Computed values

When Ca2As2O7 (space group P21/m) is calculated with r²SCAN, the density is 3.55 g cm⁻³ and the atomisation energy per atom is 4.96 eV atom⁻¹. We ran r²SCAN on MoY7Si8O28 (space group P1) and found that its density is 4.15 g cm⁻³, its energy relative to the most stable decomposition products is 34 meV atom⁻¹ and its atomisation energy per atom is 6.79 eV atom⁻¹. We ran r²SCAN on Sc2ON (space group P4/mmm) and found that its density is 4.48 g cm⁻³, its atomisation energy per atom is 6.66 eV atom⁻¹ and its D(EF) is 0.255 per eV per atom. We ran r²SCAN on HfSnS3 (space group Pnma) and found that its density is 5.29 g cm⁻³, its energy relative to the most stable decomposition products is -15 meV atom⁻¹ and its atomisation energy per atom is 4.99 eV atom⁻¹. As measured, HfSnS3 (Pnma) has a density of 5.578 g/cm³ (orthorhombic, calculated from X-ray cell). We ran r²SCAN on Hf7RbN8 (space group P-3m1) and found that its density is 11.90 g cm⁻³, its energy relative to the most stable decomposition products is 37 meV atom⁻¹, its atomisation energy per atom is 6.97 eV atom⁻¹ and its D(EF) is 0.17 per eV per atom. We ran r²SCAN on Nb12N13 (space group I-4m2) and found that its density is 8.03 g cm⁻³, its energy relative to the most stable decomposition products is 34 meV atom⁻¹, its atomisation energy per atom is 6.86 eV atom⁻¹ and its D(EF) is 0.19 per eV per atom. We ran r²SCAN+rVV10 on Sn8Ru16Ta6Ti2Sr4K (space group I4/mmm) and found that its density is 9.19 g cm⁻³, its energy relative to the most stable decomposition products is 46 meV atom⁻¹, its atomisation energy per atom is 5.98 eV atom⁻¹ and its D(EF) is 0.27 per eV per atom. We ran vdW-DF-cx on Cu4Ba3P2 (space group P-3m1) and found that its density is 5.84 g cm⁻³ and its D(EF) is 0.40 per eV per atom. We ran r²SCAN on WGdN3 (space group Pna21) and found that its density is 10.40 g cm⁻³, its energy relative to the most stable decomposition products is 5 meV atom⁻¹ and its atomisation energy per atom is 6.43 eV atom⁻¹. We ran r²SCAN on Ti3CaO7 (space group P21/m) and found that its density is 3.77 g cm⁻³, its energy relative to the most stable decomposition products is 10 meV atom⁻¹ and its atomisation energy per atom is 6.65 eV atom⁻¹. When Ti3CsO3 (space group C2/m) is calculated with r²SCAN, the density is 3.16 g cm⁻³, the energy relative to the most stable decomposition products is 110 meV atom⁻¹, the atomisation energy per atom is 5.62 eV atom⁻¹ and the D(EF) is 0.51 per eV per atom. We ran r²SCAN on AlYCaO4 (space group Aem2) and found that its density is 4.65 g cm⁻³, its energy relative to the most stable decomposition products is 14 meV atom⁻¹ and its atomisation energy per atom is 6.53 eV atom⁻¹. When ZnThSbN (space group P4/nmm) is calculated with r²SCAN+rVV10, the density is 8.63 g cm⁻³, the energy relative to the most stable decomposition products is -74 meV atom⁻¹ and the atomisation energy per atom is 5.10 eV atom⁻¹. We ran r²SCAN+U on NiCr3Ru4(BO3)8 (space group R-3) and found that its density is 5.03 g cm⁻³ and its energy relative to the most stable decomposition products is 10 meV atom⁻¹. We ran r²SCAN+rVV10 on Sc2SiTe (space group R-3m) and found that its density is 4.45 g cm⁻³, its energy relative to the most stable decomposition products is 48 meV atom⁻¹, its atomisation energy per atom is 5.02 eV atom⁻¹ and its D(EF) is 0.15 per eV per atom. When face-centered cubic Au (no spin) is calculated with r²SCAN, the density is 18.65 g cm⁻³, the atomisation energy per atom is 3.42 eV atom⁻¹ and the D(EF) is 0.268 per eV per atom. In experiments on Au (Fm-3m), the cohesive energy is 3.81 eV per atom (0 K). In experiments on Au (fcc, Fm-3m), the density is 19.32 g/cm³ (273 K). When NiCoSi2 (space group P21/m) is calculated with GGA-PBEsol, the density is 6.22 g cm⁻³, the energy relative to the most stable decomposition products is 40 meV atom⁻¹ and the D(EF) is 0.33 per eV per atom. We ran r²SCAN on Be2GaPN4 (space group Pmn21) and found that its density is 4.22 g cm⁻³, its energy relative to the most stable decomposition products is -15 meV atom⁻¹ and its atomisation energy per atom is 5.16 eV atom⁻¹. We ran r²SCAN+rVV10 on Hg3MgTe4 (space group P-43m) and found that its density is 6.86 g cm⁻³, its energy relative to the most stable decomposition products is 13 meV atom⁻¹ and its atomisation energy per atom is 2.12 eV atom⁻¹. When Hg2CuY2Na2 (space group I4/mmm) is calculated with r²SCAN+rVV10, the density is 6.58 g cm⁻³, the atomisation energy per atom is 2.64 eV atom⁻¹ and the D(EF) is 0.465 per eV per atom. When Zn3NiMgLi (space group R3m) is calculated with HSE, the density is 5.24 g cm⁻³ and the energy relative to the most stable decomposition products is 29 meV atom⁻¹. When CoCa3NaO6 (space group R-3c) is calculated with r²SCAN, the density is 3.85 g cm⁻³, the energy relative to the most stable decomposition products is 10 meV atom⁻¹ and the atomisation energy per atom is 4.98 eV atom⁻¹. We ran r²SCAN on CdZnSn2O6 (space group Pmc21) and found that its density is 7.33 g cm⁻³, its energy relative to the most stable decomposition products is 55 meV atom⁻¹ and its atomisation energy per atom is 4.27 eV atom⁻¹. We ran HSE06+D3 on Mo13PdS26 (space group P-1) and found that its density is 5.31 g cm⁻³ and its energy relative to the most stable decomposition products is 34 meV atom⁻¹.